Calculated properties

compound & space group & theory & formation energy per atom [eV atom⁻¹] & observed \\
\hline
orthorhombic AlGaTe4Zn2 & Ama2 & r2SCAN meta-GGA & -0.38 & - \\
rhombohedral lanthanum zinc titanate & R-3 & HSE06 hybrid DFT & -3.10 & - \\
Na3Co5O8 & R-3m & r2SCAN+U & -1.44 & - \\
double perovskite O6RuSr2Tb & - & r2SCAN meta-GGA & -2.73 & - \\
cubic AgK3O & Pm-3m & r2SCAN meta-GGA & -0.64 & - \\
cubic indium monobromide & Pm-3m & r2SCAN+rVV10 & -0.69 & InBr (Cmcm): formation enthalpy -175 kJ/mol, or -0.907 eV/atom (298 K) \\
monoclinic Co2Cs3O5 & C2/m & r2SCAN meta-GGA & -1.44 & - \\
C14 VBe2 & P63/mmc & r2SCAN meta-GGA & -0.25 & - \\
tetragonal LaMg4Si3 & P4/mmm & r2SCAN meta-GGA & -0.37 & - \\
Fr2CdNiF6 & R-3m & r2SCAN+U & -2.64 & - \\
NaSi2O4(OH) & Cc & r2SCAN meta-GGA & -2.49 & - \\
trigonal Au3NaTe2 & P-3m1 & HSEsol & -0.25 & - \\